First-principles data

Compound, Case, Functional, Remark, Stable charge with the Fermi level at the VBM of Al0.25Ga0.75N [e], Stable charge with the Fermi level at the CBM of Al0.25Ga0.75N [e]
aluminum vacancy (V_Al) in the vicinity of the Al2O3/Al0.25Ga0.75N(0001) interface, "3.4 Å deep in Al0.25Ga0.75N from interface 1, the Ga-polar (0001) face of Al0.25Ga0.75N in contact with Al2O3, 4-fold N coordinated", r2SCAN, one site in one model; shallow levels aren't counted; the defect moves or rebonds away from this site; a broken-symmetry spin state, 3, -3
"•N≡Ga2Al dangling bond with an added F, near the interface of Si3N4 on polar-face Al0.25Ga0.75N", "N-face Al0.25Ga0.75N(000-1)/Si3N4, interface no. 2, 1.1 Å on the Al0.25Ga0.75N side", r2SCAN, one site in one model; shallow levels aren't counted; a lower structure may be missing; the passivant doesn't stay bonded at the defect; the defect moves or rebonds away from this site; the carrier is trapped on other atoms nearby, 4, -2